First-principles data

r²SCAN gives Ag3In (space group C2/m) an average Ag Bader charge of -0.12 e and an average In Bader charge of 0.36 e.
r²SCAN predicts that IrWTa$_{14}$ (space group Cmmm) has an average Ta Bader charge of 0.20 e, an average W Bader charge of -0.79 e and an average Ir Bader charge of -1.95 e.
r²SCAN gives Zn$_{2}$Ti$_{4}$O (space group Fd$\bar{3}$m) an average Ti Bader charge of 1.06 e, an average Zn Bader charge of -1.39 e and an average O Bader charge of -1.47 e.
r²SCAN gives Co$_{3}$Hf$_{2}$Mg (space group P4/mmm) an average Mg Bader charge of 1.55 e, an average Hf Bader charge of 1.33 e and an average Co Bader charge of -1.40 e.
r²SCAN gives AgLaOS (space group Pcca) an average Ag Bader charge of 0.29 e, an average La Bader charge of 2.07 e, an average O Bader charge of -1.34 e and an average S Bader charge of -1.03 e.
r²SCAN gives ZnZrSc$_{2}$C (space group P4/mmm) an average Sc Bader charge of 1.53 e, an average Zr Bader charge of 1.37 e, an average Zn Bader charge of -2.04 e and an average C Bader charge of -2.38 e.
r²SCAN gives Rh$_{4}$ScLa$_{2}$Sb$_{3}$ (space group P$\bar{4}$m2) an average La Bader charge of 1.55 e, an average Sc Bader charge of 1.47 e, an average Rh Bader charge of -1.00 e and an average Sb Bader charge of -0.18 e.
r2SCAN+rVV10 predicts that TlLiRb$_{2}$Br$_{5}$ (space group Cmc2$_{1}$) has an average Rb Bader charge of 0.84 e, an average Li Bader charge of 0.90 e, an average Tl Bader charge of 0.87 e and an average Br Bader charge of -0.69 e.
r2SCAN+rVV10 predicts that C$_{11}$H$_{13}$ClF$_{3}$N$_{3}$O$_{4}$S$_{3}$ (space group Cc) has an average F Bader charge of -0.68 e.
r²SCAN gives PaY$_{3}$Li$_{3}$S$_{8}$ (space group R$\bar{3}$m) an average Li Bader charge of 0.91 e, an average Y Bader charge of 2.03 e, an average Pa Bader charge of 2.21 e and an average S Bader charge of -1.38 e.
r2SCAN+U gives SrCu3Pd4O12 (space group Im-3) an average Sr Bader charge of 1.63 e, an average Cu Bader charge of 1.25 e, an average Pd Bader charge of 1.51 e and an average O Bader charge of -0.95 e.
r²SCAN gives Ni$_{8}$Fe$_{2}$Nb (space group C2/m) an average Nb Bader charge of 1.26 e, an average Fe Bader charge of 0.45 e and an average Ni Bader charge of -0.27 e.
r²SCAN gives BaInSn4 (space group Immm) an average Ba Bader charge of 1.23 e, an average In Bader charge of 0.11 e and an average Sn Bader charge of -0.33 e.
r²SCAN gives Ga$_{3}$Cu$_{4}$La$_{2}$Ge (space group P$\bar{4}$m2) an average La Bader charge of 1.53 e, an average Cu Bader charge of -0.46 e, an average Ga Bader charge of -0.25 e and an average Ge Bader charge of -0.48 e.
r²SCAN gives TiZnTeO$_{6}$ (space group P$\bar{3}$1c) an average Zn Bader charge of 1.46 e, an average Ti Bader charge of 2.35 e, an average Te Bader charge of 3.44 e and an average O Bader charge of -1.21 e.
r²SCAN gives HfIrPt2 (space group P4/mmm) an average Hf Bader charge of 1.96 e, an average Ir Bader charge of -0.62 e and an average Pt Bader charge of -0.67 e.
r2SCAN+U gives V$_{2}$FeO$_{6}$ (space group C2/m) an average Fe Bader charge of 1.57 e, an average V Bader charge of 2.34 e and an average O Bader charge of -1.04 e.
r²SCAN predicts that Pt$_{2}$BaSi$_{2}$ (space group Fddd) has an average Ba Bader charge of 1.34 e, an average Pt Bader charge of -1.74 e and an average Si Bader charge of 1.07 e.
r²SCAN predicts that IrCoCaAs$_{2}$ (space group I$\bar{4}$m2) has an average Ca Bader charge of 1.43 e, an average Co Bader charge of 0.20 e, an average Ir Bader charge of -0.80 e and an average As Bader charge of -0.42 e.
r²SCAN gives GaMg$_{2}$SbO$_{6}$ (space group R3) an average Mg Bader charge of 1.76 e, an average Ga Bader charge of 2.02 e, an average Sb Bader charge of 3.03 e and an average O Bader charge of -1.43 e.
r2SCAN+rVV10 predicts that TlBa3I2 (space group Immm) has an average Tl Bader charge of -1.89 e, an average Ba Bader charge of 1.24 e and an average I Bader charge of -0.92 e.
r2SCAN+rVV10 gives C$_{12}$H$_{9}$ClN$_{2}$O$_{4}$ (space group P$\bar{1}$) an average C Bader charge of 0.17 e, an average H Bader charge of 0.15 e, an average O Bader charge of -1.05 e, an average N Bader charge of -1.28 e and an average Cl Bader charge of 3.30 e.
r²SCAN gives Ga$_{2}$BaSb$_{2}$O$_{7}$ (space group R32) an average Ba Bader charge of 1.71 e, an average Ga Bader charge of 1.94 e, an average Sb Bader charge of 1.86 e and an average O Bader charge of -1.33 e.
r2SCAN+rVV10 gives HfSrS$_{3}$ (space group R$\bar{3}$) an average Sr Bader charge of 1.56 e, an average Hf Bader charge of 2.28 e and an average S Bader charge of -1.28 e.
r²SCAN predicts that AuPt$_{4}$Pd (space group P4/mmm) has an average Pd Bader charge of 0.14 e, an average Pt Bader charge of -0.04 e and an average Au Bader charge of 0.03 e.
r2SCAN+U predicts that Pu$_{2}$CoHgO$_{8}$ (space group Cmmm) has an average Hg Bader charge of 1.15 e, an average Co Bader charge of 1.48 e, an average Pu Bader charge of 2.71 e and an average O Bader charge of -1.01 e.
r²SCAN gives InNi$_{2}$La$_{2}$ (space group P4/mbm) an average La Bader charge of 1.26 e, an average Ni Bader charge of -0.94 e and an average In Bader charge of -0.64 e.
r²SCAN predicts that Sn$_{3}$AuK (space group I4mm) has an average K Bader charge of 0.78 e, an average Au Bader charge of -0.95 e and an average Sn Bader charge of 0.06 e.
r2SCAN+U gives VSiF$_{6}$ (space group R$\bar{3}$) an average V Bader charge of 1.68 e, an average Si Bader charge of 3.43 e and an average F Bader charge of -0.85 e.
r²SCAN predicts that LaGe$_{5}$ (space group Immm) has an average La Bader charge of 1.47 e and an average Ge Bader charge of -0.29 e.
r²SCAN predicts that Hf3Ni3Sb4 (space group I-43d) has an average Hf Bader charge of 1.65 e, an average Ni Bader charge of -0.86 e and an average Sb Bader charge of -0.60 e.
r²SCAN predicts that V$_{2}$TiB$_{2}$ (space group P4/mbm) has an average Ti Bader charge of 1.09 e, an average V Bader charge of 0.84 e and an average B Bader charge of -1.38 e.